First-principles data

gaseous Al(SiMe3)Cl, name: chloro(trimethylsilyl)aluminium by G0W0@ωB97X-D3(BJ)//ωB97X-D3(BJ) (remark: not checked against measurements) → binding energy of occupied level 7 (counted from the highest, with levels of like energy grouped) 13.8 eV, binding energy of occupied level 8 (counted from the highest, with levels of like energy grouped) 13.9 eV, binding energy of occupied level 9 (counted from the highest, with levels of like energy grouped) 14.0 eV, binding energy of occupied level 10 (counted from the highest, with levels of like energy grouped) 14.6 eV, binding energy of occupied level 11 (counted from the highest, with levels of like energy grouped) 14.8 eV, binding energy of occupied level 12 (counted from the highest, with levels of like energy grouped) 15.9 eV